Simulation summary

- clean TiN(100) vs. a-SiO$_{2}$ with 4.1 OH/nm², initial uptake of bis(cyclopentadienyl)ruthenium after the inhibitor butylphosphonic acid (100 Pa; a layer with a one-molecule gap in each cell wherever it stays), 10 Pa precursor partial pressure: transition-state theory on r²SCAN+rVV10 (no better than guessing on published processes) (remark: this method missed its lab check on sticking probabilities; first steps on ideal surfaces, not a film's selectivity; one patch of a glass that a learned potential made; the slab has a lower form; this approach missed its lab check on selectivity; uptake on TiN(100) may be too low) base-10 logarithm of the TiN(100)-to-SiO$_{2}$ uptake rate ratio at 150 °C -10.3, base-10 logarithm of the TiN(100)-to-SiO$_{2}$ uptake rate ratio at 250 °C -8.1, base-10 logarithm of the TiN(100)-to-SiO$_{2}$ uptake rate ratio at 350 °C -6.6